Calculated properties

YSi2 (space group P6/mmm), copper at the silicon position (Cu(Si)), on 1 of 16 sublattice sites
functional: HSE06
substitutional energy: -1.8 eV

CuPt3Ca3 (space group Cmcm), zinc at the copper position (Zn(Cu)), on 1 of 6 sublattice sites
functional: r2SCAN
substitutional energy: -0.7 eV

CdCu2GeTe4 (space group I-42m), rhenium at the cadmium position (Re(Cd)), on 1 of 4 sublattice sites
functional: r2SCAN
substitutional energy: 3.5 eV

Ta3Si5C8 (space group Pm), indium at the silicon position (In(Si)) (site 3 of 5), on 1 of 10 sublattice sites
functional: HSE06
substitutional energy: 1.4 eV